Simulation summary

Compound	System	Method	Spin population summed over all Si atoms [electrons]	Spin population summed over all Zr atoms [electrons]
Si (silicon)	Zr_i, spin-3/2 center with charge +1 and near-T_d symmetry	r2SCAN on HSE06 geometries	2.17	0.83